Compound; System; Functional; Remark; a_armchair [Å]; Zigzag lattice parameter azz [Å]; Distance between the top and bottom atomic planes [Å]; Polar displacement of the metal atoms along the armchair direction [Å]; 2D in-plane polarization Pin [pC/m]; Z_eff per metal atom over its polar displacement [e]
single layer of SnS-type SnSe; at +2% biaxial strain, relaxed from a polar start; PBEsol; not checked against measurements; 4.321; 4.322; 2.68; 0.193; 168; 5.1